{"formula": "amorphous HfO2 with 6.7 OH/nm²", "case": "reaction Hthd → thd* + H* (by O-H scission; Hthd = 2,2,6,6-tetramethyl-3,5-heptanedione (enol)), 2.39 nm² of surface per supercell", "xc": "ωB97M-V//r2SCAN+rVV10", "remark": "r2SCAN+rVV10 missed its lab check on barriers; a lower path may exist; an unconfirmed saddle; one patch of a glass that a learned potential made; other bonds change too", "reaction barrier from the adsorbed state [eV]": 0.02, "transition-state energy relative to the separated reactants [eV]": -1.74}
{"formula": "interstitial O in the subsurface of Ni/Si-terminated NiSi(111)", "case": "axes b < a < c, the most weakly bound atom of an adsorbed layer of 10.4 O atoms/nm² (8 per cell), with the others left on the surface, most stable site 2.15 to 4.3 Å deep", "xc": "rev-vdW-DF2", "remark": "the layer reconstructs the surface, and other reconstructions may be lower", "maximum host-atom displacement induced by all O atoms in the cell [angstrom]": 2.01, "host-lattice strain energy per cell due to all O atoms [eV]": 6.26}
{"formula": "the reaction Al(iPr-amd)(CH3)2* → Al(CH3)2* + iPr-amd* on Al/Ni-terminated NiAl(110)", "case": "iPr-amd: N,N'-diisopropylacetamidinate", "xc": "harmonic transition-state theory on r2SCAN+rVV10//rev-vdW-DF2", "remark": "the same calculation in rev-vdW-DF2 missed its lab check on barriers", "log10(k1/s⁻¹), forward step, T = 200 °C": 9.9, "log10(k1/s⁻¹), forward step, T = 300 °C": 10.0, "log10(k1/s⁻¹), forward step, T = 400 °C": 10.0, "log10 kb (s⁻¹ per site, unit coverages) at 300 °C": 7.0, "log10 of the reaction probability per incident gas molecule at 300 °C": -1.2}
{"formula": "3C-SiC", "sg": "F-43m", "case": "interstitial Na, charge +1, no free-carrier scattering, 1e20 defects/cm³", "xc": "PBEsol (partly with r2SCAN force constants) + T-matrix and Boltzmann transport", "remark": "the same calculation in r2SCAN missed its lab check on dopants that give free carriers; the defect's scattering is probably a little low", "⟨τph-def⁻¹⟩ at 2 THz [ns⁻¹]": 0.18, "⟨τph-def⁻¹⟩ at 3 THz [ns⁻¹]": 1.1, "⟨τph-def⁻¹⟩ at 4 THz [ns⁻¹]": 4.4, "⟨τph-def⁻¹⟩ at 6 THz [ns⁻¹]": 40, "⟨τph-def⁻¹⟩ at 8 THz [ns⁻¹]": 120, "⟨τph-def⁻¹⟩ at 12 THz [ns⁻¹]": 230}
{"formula": "two-atom system of uncharged Ge and As in free space", "case": "unrestricted formalism, lowest electronic state obtained", "xc": "scalar-relativistic r2SCAN", "expectation value of the total spin-squared operator S² at r = 2 Å": 0.76}
{"formula": "second transition state in the aqueous cleavage of the Ge-Ge bond of GeH(OH)2-GeH3 (a cluster model of germanium) by OH⁻", "case": "3 further explicit waters, etchant at 1 mol/L, associative path; at this point: Ge-Ge breaks", "xc": "B3LYP-D4/C-PCM", "r(Ge–Ge_leaving) [angstrom]": 3.165, "absolute value of the imaginary frequency [cm-1]": 96}
{"formula": "amorphous SiO2 with 4.1 OH/nm²", "case": "reaction O-H* + HfCp2Me2 → O-Hf(C5H5)2Me* + CH4 (HfCp2Me2 = bis(cyclopentadienyl)dimethylhafnium) at a full inhibitor layer of trimethoxy(propyl)silane (bound by Si(nPr)(OMe)3 + H* → SiC5H13O2* + CH4O; 2.8 per nm²), surface cell area 1.45 nm², p = 10 Pa", "xc": "transition-state theory on optB88-vdW//r2SCAN+rVV10", "remark": "not checked against measurements; from a constrained structure, not a true saddle; one patch of a glass that a learned potential made; the final products' energy is unknown; the slab has a lower form; with estimated vibrations", "lg(r_net / s⁻¹) per site, competing pathways excluded, T = 150 °C": -48.9, "lg(r_net / s⁻¹) per site, competing pathways excluded, T = 250 °C": -39.9, "lg(r_net / s⁻¹) per site, competing pathways excluded, T = 350 °C": -33.8}
{"formula": "cobalt disilicide (CoSi2)", "sg": "No. 225", "case": "0.2 at% Co above stoichiometry", "xc": "RPBE + dilute-defect thermodynamics", "remark": "the same calculation in r2SCAN missed its lab check on diffusion in compounds; a lower path may exist", "effective activation energy for diffusion via the Co antisite-vacancy pair at 300 °C (formation + migration) [eV]": 4.42}
{"formula": "ZnO (P63mc) with Ca on 6.25% of the Zn sites (2.6×10²¹ cm⁻³)", "case": "periodic array of neutral dopants, at the undoped r2SCAN lattice, no spin-orbit coupling", "xc": "r2SCAN", "remark": "not checked against measurements", "valence-band shift ΔEv relative to the undoped crystal, aligned at the host cores [eV]": -0.008, "unfolded spectral weight of the valence band maximum [%]": 90, "Ca character at the top of the valence band [%]": 0.4, "energy shift of the bottom of the conduction band on doping, with the cores of the host atoms lined up [eV]": 0.161, "conduction-band-edge spectral weight after doping [%]": 92, "projection of the CBM state onto Ca [%]": 1.1}
{"formula": "dissociation of CF3SH into CF2SH and F in the gas phase", "case": "parent molecule: trifluoromethanethiol", "xc": "CCSD(T)//ωB97X-D3(BJ)", "remark": "not checked against measurements", "D_0 [eV]": 5.18}
{"formula": "amorphous In-Ga-Zn-O (In:Ga:Zn = 2:1:1)", "case": "In atom (with a share of the trapped electrons; neighbours O at 2.13, 2.22, 2.26 and 2.29 Å; nearest metal In at 2.87 Å; 1.71 Å from the defect) at an O vacancy (charge 0; the missing O was bonded to 3 In; nearest metals In at 1.7 Å, In at 1.9 Å, In at 2.3 Å, In at 3.1 Å and Ga at 3.3 Å)", "xc": "r2SCAN", "remark": "a learned potential made the glass", "increase in s-electron count within the atomic sphere relative to the same atom without the defect": 0.14}
{"formula": "MIM structure with a monoclinic HfO2(010) dielectric, TiN(001) electrodes and 3.7 × 10¹⁴ cm⁻² of excess O", "case": "N atom (bonded to 5 Ti at 1.98 to 2.35 Å; 2.5 Å from the defect's centre; in the electrode's outer plane) at interstitial N (1.7 Å into the monoclinic HfO2(010) from the electrode's outer plane) in a stack", "xc": "PBEsol ΔSCF on r2SCAN geometries", "remark": "atoms' shifts narrowly missed their lab check; one small model of the interface; includes a wider rearrangement of the stack", "binding energy of the nitrogen 1s core level from the Fermi energy, calibrated using one experimental line [eV]": 396.61, "N 1s XPS peak shift on the binding-energy scale, measured from the mean position inside the defect-free electrode [eV]": -0.76, "N 1s ΔBE (initial-state part, ref. mean BE inside the electrode without the defect) [eV]": -0.69, "total minus initial-state N 1s core-level shift, both measured from the mean line inside the electrode in the defect-free model [eV]": -0.07}
{"formula": "Ti lattice-matched in-plane to an Ta(100) substrate", "xc": "rev-vdW-DF2", "remark": "the same calculation in r2SCAN+rVV10 missed its lab check on wetting", "per-atom energy of deposited monolayer 1 relative to the unstrained bulk metal (negative if the film wets the substrate) [eV]": -0.57, "formation energy per atom of monolayer 2 relative to the unstrained bulk metal [eV]": 0.20, "formation energy per atom of monolayer 3 relative to the unstrained bulk metal [eV]": 0.10, "change in surface energy on adding the first monolayer, relative to the bulk metal [J/m^2]": -0.83, "energy released per atom on forming the first monolayer from free gas-phase atoms (positive if exothermic) [eV]": 5.95, "E_buried − E_overlayer per film atom, for the first monolayer under the top substrate layer [eV]": 0.73}
{"formula": "SrPdCd2", "sg": "No. 63", "case": "geometry optimized at the r²SCAN level, axis convention a < c < b", "xc": "r2SCAN+SOC + Boltzmann transport with a constant mean free path", "remark": "the same calculation in r2SCAN missed its lab check; the mean Hall coefficient's sign depends on the scattering that is assumed; so anisotropic that a polycrystal's value can lie far from the mean", "low-field ordinary Hall constant at 295 K for a field applied along the a direction (positive if hole-like) [×10⁻¹⁰ m³/C]": -0.951, "ordinary Hall effect (OHE) coefficient in a weak b-axis magnetic field at 295 K (negative for electrons) [×10⁻¹⁰ m³/C]": -0.555, "low-field ordinary Hall coefficient RH at 295 K for B ∥ c [×10⁻¹⁰ m³/C]": 1.53, "ordinary ⟨RH⟩ (295 K, B → 0, orientation average) [×10⁻¹⁰ m³/C]": 0.009}
{"formula": "H-Si(100) surface (2×1, 1 H on each dimer atom)", "case": "etch step (*Si)2(*SiH)Si(OCH3) + H2O(g) → (*Si)2Si(OCH3)(OH) + *SiH2 (H2O breaking the Si-Si dimer bond), simulation box with 1.18 nm² in-plane area", "xc": "RPBE//r2SCAN+rVV10", "remark": "r2SCAN+rVV10 missed its lab check on barriers", "activation energy Ea with respect to the adsorbed reactant state [eV]": 1.58, "transition-state energy relative to the separated reactants [eV]": 1.58, "activation energy of the reverse reaction [eV]": 1.92}
{"formula": "surface dissociation step HCN* + * → CN* + H* on N/Ti-terminated TiN(100)", "xc": "rev-vdW-DF2", "remark": "this method missed its lab check", "Ea from the adsorbed reactant [eV]": 0.79, "ETS − E(gas-phase reactant) [eV]": 0.14}